Simulation summary

Within r2SCAN+rVV10, a-Zn₀.₆₂In₀.₃₈O₁.₁₉ (remark: a learned potential made the glass; this method failed its lab check; its conductivities tend to be low) is found to have a thermal conductivity at 600 K from Allen-Feldman theory of 0.853 W/m·K.
Within r2SCAN+rVV10, a-Hf₀.₇₃Lu₀.₂₇O₁.₈₆₅ (remark: a learned potential made the glass; this method failed its lab check; its conductivities tend to be low) is found to have a thermal conductivity at 600 K from Allen-Feldman theory of 0.924 W/m·K.